| Compound | Symmetry | System | Theory | Remark | Result |
|---|---|---|---|---|---|
| orthorhombic NbV5 | #65 | - | MACE-MPA-0 (machine-learned potential) | - | G_VRH 20.32 GPa; Young's modulus (Voigt–Reuss–Hill average) 58.55 GPa; Poisson's ratio (Voigt–Reuss–Hill average) 0.441; longitudinal sound speed in the polycrystalline material 5.309 km s⁻¹; polycrystalline shear wave velocity 1.731 km s⁻¹; Debye temperature from elastic constants 242.3 K |
| monoclinic HgMg3S6Zn2 | #8 | - | GW (G0W0 from r2SCAN) | - | computed band gap E_g 3.26 eV |
| NbWMoTe6 | P3m1 | - | r2SCAN+rVV10 | - | second-order elastic constant C33 36.07 GPa; second-order elastic constant C44 16.29 GPa; Poisson's ratio (Voigt–Reuss–Hill average) 0.226 |
| tetragonal AlNi9Sn2 | #139 | I4/mmm-ordered, unlike-pair fraction 56% | GGA-PBEsol | - | density of states within about 0.4 eV of the Fermi energy 0.985 states/eV per atom; spin polarization near E_F -6.50 %; largest single-site spin moment (m_max) 0.074 Bohr magnetons; E − E(P4/mmm ordering) 3.674 meV/atom |
| Cu2CrSe4 | C2 | - | PBEsol+DMFT | - | largest local d moment surviving at long times in the paramagnet 0.342 Bohr magnetons; largest unscreened (instantaneous) d-shell local moment 2.010 Bohr magnetons; effective mass enhancement 1.185 |
| trigonal Co5Ni3Pt2 | #156 | at a pressure of 20 GPa | GGA-PBEsol | - | a 2.520 angstrom; length of lattice vector c 19.71 angstrom; D_calc 13.19 g cm⁻³; mean NN distance 2.392 angstrom; shortest Pt nearest-neighbour distance 2.520 angstrom; longest Pt–neighbour distance in the first coordination sphere 2.592 angstrom |
| tetragonal BrCl6CsCuK | #131 | - | r2SCAN-L | doubtful: it includes the strain energy of another functional's geometry | formation energy per atom -1.15 eV atom⁻¹ |
| boron subarsenide (B6As) | - | applied [0001]–[11-20] shear of +2.25% | LDA | - | electron effective mass 0.34 m_e |
| orthorhombic SnO (tin(II) oxide) | #29 | - | r2SCAN+rVV10 | - | longest O–neighbour distance in the first coordination sphere 2.123 angstrom |
| hexagonal As2O7Si | #176 | - | GGA-PBEsol | - | average volume per atom 13.0 Å3/atom |
| trigonal IrMo2O6 | #164 | - | GGA-PBEsol | not the ground state | net magnetization 0.41 Bohr magnetons per atom |
| L21 AlCo2Ti | - | - | r²SCAN | - | bulk modulus K 187 GPa |